Formula & Space group & Theory & Result \\
\hline
Li$_{2}$SrPbP$_{2}$ & P$\bar{3}$m1, No. 164 & r2SCAN & theoretical band gap 0.39 eV \\
LaPdAs & F$\bar{4}$3m, No. 216 & PET-OMat-S (machine-learned potential) & longitudinal speed of sound in a polycrystal 4.083 km/s; transverse speed of sound in a polycrystal 1.909 km/s; elastic Debye temperature 220.8 K \\
TiSi$_{4}$C$_{5}$ & I$\bar{4}$, No. 82 & HSEsol & theoretical smallest direct gap 2.680 eV \\
TiPt2S2Se4 & P3m1 & r2SCAN+D3(BJ) & lattice constant a 3.619 Å; lattice constant c 16.42 Å; density 7.292 g/cm³; mean distance to the nearest neighbour 2.473 Å; shortest distance from Ti to its first shell of neighbours 2.447 Å; longest distance from Ti to its first shell of neighbours 2.590 Å \\
InSiCN & P3m1, No. 156 & LDA & electron effective mass 0.23 electron masses \\
SbGaO$_{2}$S & P4mm, No. 99 & vdW-DF2 & hole mass (harmonic mean over directions) 0.880 m_e; elastic constant C11 137.8 GPa; elastic constant C12 92.29 GPa; elastic constant C13 39.27 GPa; elastic constant C33 121.9 GPa \\
sulvanite-type Cu$_{3}$VTe$_{4}$ & - & SCAN & theoretical band gap 0.72 eV \\
CoNiCu & P3m1, No. 156 & HSE06 & theoretical band gap 0.00 eV \\